Computed values

## low-density a-InGaZnO<sub>4</sub> (ρ = 5.24 g/cm³), O atom (bonded to 2 In, 1 Ga and 1 Zn; 3.87 Å from the defect) at interstitial H (charge +1; as a hydroxyl; nearest metals Zn at 2.4 Å, In at 2.5 Å, In at 2.7 Å, In at 2.7 Å and Zn at 3.6 Å)
HSE06 on r2SCAN geometries results
remark: such values missed their lab check; a learned potential made the glass
nuclear quadrupole coupling constant C_Q of ¹⁷O: 5.37 MHz